At the r2SCAN level, orthorhombic ZrCoSi3 in Cmmm, orthorhombic shows a ρ_calc of 5.242 g/cm³, a nearest-neighbor distance averaged over all atoms of 2.311 Å, a length of lattice vector a of 3.835 Å, a unit-cell edge length b of 20.44 Å, a cell length c of 3.788 Å and an average distance from the Co site to its 5 nearest neighbors of 2.194 Å.

At the r2SCAN level, tetragonal AlAs in I4/mmm, tetragonal shows a ρ_calc of 4.651 g/cm³, a nearest-neighbor distance averaged over all atoms of 2.626 Å, a length of lattice vector a of 3.715 Å, a cell length c of 5.273 Å and an average distance from the Al site to its 6 nearest neighbors of 2.630 Å. In the lab, AlAs (zincblende, F-43m) shows a density of 3.76 g/cm³ (calculated from lattice parameter).

At the r2SCAN level, Hf5Al3 in I4/mcm shows a ρ_calc of 10.25 g/cm³, a nearest-neighbor distance averaged over all atoms of 2.814 Å, a length of lattice vector a of 10.83 Å, a cell length c of 5.381 Å and an average first-shell bond length around the Hf site of 3.167 Å.

According to PBEsol, tetragonal CoPt12Ni3 in P4/mmm, tetragonal has a ρ_calc of 19.13 g/cm³, a nearest-neighbor distance averaged over all atoms of 2.701 Å, a length of lattice vector a of 3.822 Å, a cell length c of 15.30 Å and an average distance from the Ni site to its 12 nearest neighbors of 2.704 Å.